Calculated properties

PET-MAD-S 1.6 (machine-learned potential) run on Pd2YSi2 (space group I4/mmm, no. 139), constrained to the YNi2Si2 lattice finished: B0 = 228 GPa
WC run on InZn (space group Pm-3m, no. 221) finished: near-Fermi-level density of states (DOS, window half-width ≈ 0.2 eV) = 0.404 states/eV per atom, ⟨vF⟩ = 15.40 10⁵ m/s, C11 = 49.27 GPa, C12 = 56.14 GPa, C44 = 2.68 GPa
PET-OMat-S (machine-learned potential) run on Ru2GeSi (space group P21, no. 4), -1.5% [010] uniaxial strain (remark: without LO-TO splitting) finished: ω_max(Γ) = 412 1/cm
rev-vdW-DF2 run on NiPb2N2 (space group I4/mmm, no. 139), external pressure of 12 GPa finished: near-Fermi-level density of states (DOS, window half-width ≈ 0.2 eV) = 0.802 states/eV per atom